| Formula | Space group | Case | Method | q$_{Bader}$(Cu) at the transition state [e] | μ(Cu) at the transition state [μB] | Saddle-point relaxation volume [Å^3] | d$_{min}$(Cu-Ni) at the TS [angstrom] | d$_{min}$(Cu-Si) at the TS [angstrom] |
|---|---|---|---|---|---|---|---|---|
| Ni3Si | Pm-3m | Cu migration by the interstitial mechanism | r²SCAN | -0.52 | 0 | 20.4 | 2.11 | 2.17 |